First-principles data

[GW (G₀W₀@PBE)] HfSnSe4 [P-3m1, trigonal], +1% biaxial strain in the (0001) plane: computed bandgap energy = 1.1 eV
[DFT-PBEsol] AgPO3 [R-3]: bulk modulus = 145 GPa
[r²SCAN+rVV10] Ag3VO4 [I-42m]: formation energy from the elements = -1.2 eV/atom
[MS0] Ag2GeS2Te [Cmc2_1, orthorhombic]: directional harmonic mean hole mass ⟨1/mh*⟩⁻¹ = 0.224 m₀